DFT results

amorphous In-Ga-Zn-O (In:Ga:Zn = 2:3:1), Ga atom (neighbours O at 1.96, 1.97, 2.00 and 2.04 Å; H at 1.63 and 1.78 Å; nearest metal Ga at 2.93 Å; 1.63 Å from the defect) at an O vacancy holding two H (charge 0; as two H on metals; the missing O was bonded to 1 In and 2 Ga; nearest metals Ga at 1.8 Å, In at 2.1 Å, Ga at 2.5 Å, Zn at 3.3 Å and Ga at 3.4 Å); LAK on r2SCAN geometries (remark: such values missed their lab check; a learned potential made the glass); ⁷¹Ga QCC (C_Q) -15.4 MHz; η (EFG) 0.66
non-crystalline InGaZnO₄, Ga atom (bonded to 4 O; 3.22 Å from the defect) at an O vacancy holding one H (charge -1; as H on metal; the missing O was bonded to 2 In, 1 Ga and 1 Zn; nearest metals In at 2.1 Å, Ga at 2.1 Å, Zn at 2.2 Å, In at 2.3 Å and Zn at 3.3 Å); DFT-r2SCAN (remark: such values missed their lab check; a learned potential made the glass; it may ionize in a larger cell; metals trap two of the electrons, and in HSE06 such forms are almost never as stable as charge +1); ⁷¹Ga QCC (C_Q) -20.2 MHz; η (EFG) 0.71
non-crystalline Ga₂O₃, Ga atom (bonded to 4 O; 3.24 Å from the defect) at interstitial H (charge -1; as H on metal; nearest metals Ga at 1.5 Å, Ga at 2.9 Å, Ga at 2.9 Å, Ga at 3.0 Å and Ga at 3.0 Å); HSE06 on r2SCAN geometries (remark: such values missed their lab check; a learned potential made the glass; usually not the lowest form at this charge; includes a lasting rearrangement of the glass); ⁷¹Ga QCC (C_Q) 26.6 MHz
amorphous In-Ga-Zn-O (In:Ga:Zn = 1:1:2), Ga atom (bonded to 4 O; 3.53 Å from the defect) at an O vacancy holding one H (charge +1; as H on metal; the missing O was bonded to 1 In, 1 Ga and 2 Zn; nearest metals In at 2.0 Å, Zn at 2.3 Å, Zn at 2.4 Å, Ga at 2.7 Å and Zn at 3.5 Å); HSE06 on r2SCAN geometries (remark: such values missed their lab check; a learned potential made the glass; includes a lasting rearrangement of the glass); ⁷¹Ga QCC (C_Q) 27.0 MHz
In-Ga-O in the amorphous phase (In:Ga at. ratio 3:1), Ga atom (bonded to 4 O; 2.95 Å from the defect) at interstitial H (charge +1; as a hydroxyl; nearest metals Ga at 2.5 Å, In at 2.7 Å, Ga at 2.9 Å, Ga at 3.2 Å and In at 3.2 Å); DFT-r2SCAN (remark: such values missed their lab check; a learned potential made the glass); ⁷¹Ga QCC (C_Q) 20.1 MHz; η (EFG) 0.39
amorphous In-Ga-Zn-O (In:Ga:Zn = 3:1:1), Ga atom (bonded to 4 O at 1.83 to 1.86 Å), quenched, defect-free, sample ID 2; HSE06 on r2SCAN geometries (remark: such values missed their lab check; a learned potential made the glass); ⁷¹Ga QCC (C_Q) 15.8 MHz
In-Ga-O in the amorphous phase (In:Ga at. ratio 1:5), Ga atom (neighbours O at 1.88, 1.90, 1.98 and 2.01 Å; H at 1.67 Å; nearest metal Ga at 2.95 Å; 1.67 Å from the defect) at an O vacancy holding one H (charge -1; as H on metal; the missing O was bonded to 1 In and 3 Ga; nearest metals Ga at 1.5 Å, Ga at 2.1 Å, Ga at 2.1 Å, In at 2.3 Å and In at 3.5 Å); DFT-r2SCAN (remark: such values missed their lab check; a learned potential made the glass; metals trap two of the electrons, and in HSE06 such forms are almost never as stable as charge +1); ⁷¹Ga QCC (C_Q) 17.0 MHz; η (EFG) 0.22
In-Ga-O in the amorphous phase (In:Ga at. ratio 1:2), Ga atom (bonded to 4 O; 3.26 Å from the defect) at interstitial H (charge -1; as H on metal; nearest metals In at 1.9 Å, In at 1.9 Å, Ga at 2.7 Å, Ga at 2.8 Å and Ga at 3.3 Å); HSE06 on r2SCAN geometries (remark: such values missed their lab check; a learned potential made the glass; usually not the lowest form at this charge); ⁷¹Ga QCC (C_Q) -15.3 MHz